Calculated properties

a-InGaO (In:Ga = 1:2), O atom (bonded to 3 In and 1 Ga at 1.87 to 2.47 Å), quenched, defect-free, sample ID 5 by HSE06 on r²SCAN geometries (remark: such values missed their lab check; a learned potential made the glass) → ¹⁷O NMR quadrupolar coupling parameter C_Q 2.47 MHz
amorphous In-Ga-Zn oxide (In:Ga:Zn = 4:1:1), O atom (bonded to 4 In; 3.88 Å from the defect) at an O vacancy with one H 2.6 Å away (charge -1; as H on metal; the missing O was bonded to 3 In and 1 Zn; the metals nearest to the vacant site are Ga at 1.7 Å, In at 1.7 Å, In at 2.5 Å, In at 2.9 Å and Zn at 3.2 Å) by LAK on r²SCAN geometries (remark: such values missed their lab check; a learned potential made the glass; metals trap two of the electrons, and in HSE06 such forms are almost never as stable as charge +1) → ¹⁷O NMR quadrupolar coupling parameter C_Q -2.47 MHz
a-InZnO (In:Zn = 1:3), O atom (bonded to 1 In and 3 Zn; 3.08 Å from the defect) at an O vacancy (charge 0; the missing O was bonded to 1 In and 3 Zn; nearest metals Zn at 1.5 Å, Zn at 1.5 Å, In at 2.1 Å, Zn at 2.5 Å and Zn at 3.0 Å) by r2SCAN (remark: such values missed their lab check; a learned potential made the glass; it may ionize in a larger cell) → ¹⁷O NMR quadrupolar coupling parameter C_Q 4.28 MHz, asymmetry parameter of the nuclear quadrupole interaction 0.76
a-GaZnO (Ga:Zn = 5:1), O atom (bonded to 3 Ga at 1.83 to 1.90 Å), quenched, defect-free, sample ID 4 by r2SCAN (remark: such values missed their lab check; a learned potential made the glass) → ¹⁷O NMR quadrupolar coupling parameter C_Q 5.57 MHz, asymmetry parameter of the nuclear quadrupole interaction 0.46
amorphous In-Ga-Zn oxide (In:Ga:Zn = 3:1:1), O atom (bonded to 3 In; 3.30 Å from the defect) at an O vacancy (charge 0; the missing O was bonded to 1 In and 2 Ga; nearest metals In at 1.4 Å, Ga at 1.8 Å, Ga at 2.3 Å, In at 3.5 Å and In at 3.5 Å) by LAK on r²SCAN geometries (remark: such values missed their lab check; a learned potential made the glass; it may ionize in a larger cell) → ¹⁷O NMR quadrupolar coupling parameter C_Q 3.36 MHz
a-InZnO (In:Zn = 1:5), O atom (bonded to 4 Zn at 1.96 to 2.04 Å) (the lower in coupling of 2 such), quenched, defect-free, sample ID 5 by HSE06 on r²SCAN geometries (remark: such values missed their lab check; a learned potential made the glass; the sign means little, as η is near 1) → ¹⁷O NMR quadrupolar coupling parameter C_Q -2.63 MHz
a-InGaO (In:Ga = 3:1), O atom (bonded to 2 In and 2 Ga; to 1 In and 2 Ga without the defect; 3.97 Å from the defect) at an O vacancy with one H 3.7 Å away (charge -1; as H on metal; the missing O was bonded to 2 In and 1 Ga; the metals nearest to the vacant site are In at 2.0 Å, In at 2.0 Å, In at 3.4 Å, In at 3.4 Å and In at 3.5 Å) by r2SCAN (remark: such values missed their lab check; a learned potential made the glass; metals trap two of the electrons, and in HSE06 such forms are almost never as stable as charge +1) → ¹⁷O NMR quadrupolar coupling parameter C_Q 2.29 MHz, asymmetry parameter of the nuclear quadrupole interaction 0.84
amorphous In-Ga-Zn oxide (In:Ga:Zn = 2:3:1), O atom (bonded to 2 In and 2 Zn; 2.85 Å from the defect) at an O vacancy with one H 6.0 Å away (charge -1; as H on metal; the missing O was bonded to 1 In and 2 Ga; the metals nearest to the vacant site are In at 2.0 Å, Zn at 2.3 Å, Ga at 2.5 Å, Ga at 3.0 Å and In at 3.1 Å) by HSE06 on r²SCAN geometries (remark: such values missed their lab check; a learned potential made the glass; it may ionize in a larger cell; metals trap two of the electrons, and in HSE06 such forms are almost never as stable as charge +1) → ¹⁷O NMR quadrupolar coupling parameter C_Q 0.79 MHz
a-GaZnO (Ga:Zn = 2:1), O atom (bonded to 3 Ga at 1.88 to 1.99 Å), quenched, defect-free, sample ID 6 by HSE06 on r²SCAN geometries (remark: such values missed their lab check; a learned potential made the glass) → ¹⁷O NMR quadrupolar coupling parameter C_Q 5.00 MHz
amorphous In-Ga-Zn oxide (In:Ga:Zn = 10:1:1), O atom (bonded to 3 In and 1 Zn; 3.50 Å from the defect) at interstitial H (charge -1; as a hydroxyl; nearest metals Ga at 2.5 Å, In at 2.7 Å, In at 2.9 Å, In at 2.9 Å and In at 2.9 Å) by LAK on r²SCAN geometries (remark: such values missed their lab check; a learned potential made the glass; metals trap two of the electrons, and in HSE06 such forms are almost never as stable as charge +1) → ¹⁷O NMR quadrupolar coupling parameter C_Q 1.86 MHz
a-InGaO (In:Ga = 1:1), O atom (bonded to 2 In and 1 Ga; 3.02 Å from the defect) at an O vacancy (charge +2; the missing O was bonded to 3 In and 1 Ga; nearest metals In at 2.3 Å, Ga at 2.4 Å, In at 2.6 Å, In at 2.8 Å and In at 3.8 Å) by HSE06 on r²SCAN geometries (remark: such values missed their lab check; a learned potential made the glass) → ¹⁷O NMR quadrupolar coupling parameter C_Q 5.21 MHz
amorphous In-Ga-Zn-O (In:Ga:Zn = 1:3:2), O atom (bonded to 1 Ga and 3 Zn; 3.06 Å from the defect) at an O vacancy holding one H (charge -1; as H on metal; the missing O was bonded to 2 Ga and 1 Zn; nearest metals Ga at 1.5 Å, Ga at 1.6 Å, Zn at 2.0 Å, Ga at 3.5 Å and Zn at 3.5 Å) by LAK on r²SCAN geometries (remark: such values missed their lab check; a learned potential made the glass; metals trap two of the electrons, and in HSE06 such forms are almost never as stable as charge +1; the sign means little, as η is near 1) → ¹⁷O NMR quadrupolar coupling parameter C_Q 2.70 MHz
amorphous In-Ga oxide (In:Ga = 2:1), O atom (of a hydroxyl; neighbours In at 2.09 Å (which has 6 O), In at 2.32 Å (6 O), In at 2.39 Å (7 O); H at 0.986 Å; 0.99 Å from the defect) at interstitial H (charge -1; as a hydroxyl; nearest metals In at 2.1 Å, In at 2.4 Å, In at 2.4 Å, In at 2.7 Å and In at 2.8 Å) by r2SCAN (remark: such values missed their lab check; a learned potential made the glass; the structure isn't a minimum in HSE06; it may ionize in a larger cell; metals trap two of the electrons, and in HSE06 such forms are almost never as stable as charge +1) → ¹⁷O NMR quadrupolar coupling parameter C_Q -6.21 MHz, asymmetry parameter of the nuclear quadrupole interaction 0.55
amorphous In-Ga-Zn-O (In:Ga:Zn = 1:1:2), O atom (bonded to 2 In and 1 Ga; to 2 In, 1 Ga and 1 Zn without the defect; 3.42 Å from the defect) at interstitial H (charge -1; as a hydroxyl; nearest metals Ga at 2.3 Å, Zn at 2.5 Å, Ga at 2.5 Å, Ga at 2.8 Å and Zn at 3.0 Å) by HSE06 on r²SCAN geometries (remark: such values missed their lab check; a learned potential made the glass; metals trap two of the electrons, and in HSE06 such forms are almost never as stable as charge +1; includes a lasting rearrangement of the glass) → ¹⁷O NMR quadrupolar coupling parameter C_Q 5.30 MHz
amorphous In-Ga-Zn-O (In:Ga:Zn = 1:2:1), O atom (bonded to 3 Ga; 2.97 Å from the defect) at interstitial H (charge +1; as a hydroxyl; nearest metals Zn at 2.2 Å, Zn at 2.6 Å, Ga at 2.7 Å, Ga at 2.8 Å and In at 2.9 Å) by HSE06 on r²SCAN geometries (remark: such values missed their lab check; a learned potential made the glass; the sign means little, as η is near 1) → ¹⁷O NMR quadrupolar coupling parameter C_Q 5.61 MHz
amorphous In-Ga-Zn-O (In:Ga:Zn = 2:1:2), O atom (bonded to 2 In and 1 Zn; 3.64 Å from the defect) at an O vacancy holding one H (charge +1; as H on metal; the missing O was bonded to 2 In and 1 Ga; nearest metals In at 2.0 Å, Ga at 2.0 Å, In at 2.1 Å, Ga at 3.2 Å and Zn at 3.6 Å) by LAK on r²SCAN geometries (remark: such values missed their lab check; a learned potential made the glass; includes a lasting rearrangement of the glass) → ¹⁷O NMR quadrupolar coupling parameter C_Q 2.20 MHz